1. bare Cu(111) against SiOCH (modelled by methylated amorphous SiO2 with 2.8 Si-CH3 and 1.4 OH per nm²), initial uptake of SiH2I2 with no inhibitor, precursor at 10 Pa: transition-state theory on r²SCAN+rVV10 (no better than guessing on published processes) (remark: this method missed its lab check on sticking probabilities; first steps on ideal surfaces, not a film's selectivity; one patch of a glass that a learned potential made; the slab may have a lower form; this approach missed its lab check on selectivity; uptake on Cu(111) may be too high) log10 of the uptake rate on Cu(111) over that on SiOCH (250 °C) 9.4, log10 of the uptake rate on Cu(111) over that on SiOCH (400 °C) 8.5, log10 of the uptake rate on Cu(111) over that on SiOCH (550 °C) 8.0